Calculated properties

| Crystal | Symmetry | System | Method | Result |
|---|---|---|---|---|
| Ta2IrGa3 | P63/mmc | Ta-site Zr, on 1 of 12 sublattice sites | PBEsol | DOS within ~0.4 eV of EF 0.509 states/eV per atom |
| rhombohedral barium bismuthate | R-3 | O-site P, on 1 of 18 sublattice sites | PBEsol | DOS within ~0.4 eV of EF 0.185 states/eV per atom |
| La2YCo9 | C2/m | Co-site Ir (12-fold site), on 1 of 27 sublattice sites | PBEsol | DOS within ~0.4 eV of EF 1.379 states/eV per atom; DOS spin polarization near EF -54.24 %; total magnetic moment per cell 27.94 μ_B; largest local magnetic moment (spin contribution) 1.443 μ_B |
| Sr6Mg2N | Fm-3m | - | HSE06 | DOS within ~0.4 eV of EF 0.783 states/eV per atom |
| ordered SrGa0.5Al3.5 | P-4m2 | Ga-site Li, on 1 of 4 sublattice sites | r²SCAN+SOC | DOS within ~0.4 eV of EF 0.236 states/eV per atom |
| Ga3Al3P5Sb | P3m1 | - | PBEsol | DOS within ~0.4 eV of EF 0.089 states/eV per atom |
| NiPtSe4 | P1 | - | rVV10 | DOS within ~0.4 eV of EF 0.437 states/eV per atom |
| Pt2Al3 | P-3m1 | - | HISS | DOS within ~0.4 eV of EF 0.148 states/eV per atom |
| ZrPt6Zn5 | Cmmm | - | PBEsol | DOS within ~0.4 eV of EF 0.256 states/eV per atom; G_Hill 72.70 GPa; E_VRH 194.5 GPa; isotropic Poisson ratio (VRH) 0.338; longitudinal sound velocity vl (polycrystalline) 4.442 km s⁻¹; aggregate shear-wave velocity VS 2.200 km s⁻¹ |
| Mg2AgGa8 | Cmmm | Ga-site Sn (site 3 of 3), on 1 of 24 sublattice sites | r2SCAN | DOS within ~0.4 eV of EF 0.331 states/eV per atom |
| YPdAl5 | P4/mmm | neutral N in an interstitial position, cell size N_atoms = 28 | SCAN+rVV10 | DOS within ~0.4 eV of EF 0.279 states/eV per atom |
| Sc4Sb2PS | P2/m | neutral S-on-P antisite, 32-atom cell | PBEsol | DOS within ~0.4 eV of EF 0.409 states/eV per atom |
| Ba3Sr3Sn2PbGe3 | C2 | - | r2SCAN | DOS within ~0.4 eV of EF 0.366 states/eV per atom; mixing enthalpy with respect to Amm2 BaSrSnGe and Amm2 BaSrPbGe 0.181 meV atom⁻¹ |
| Ti6Si2CN2 | C2 | - | r2SCAN | DOS within ~0.4 eV of EF 0.457 states/eV per atom |
| TaVSi2As2 | P4mm | - | GAM | DOS within ~0.4 eV of EF 0.288 states/eV per atom |
| ditantalum silicide | I4/mcm | - | LDA | DOS within ~0.4 eV of EF 0.602 states/eV per atom |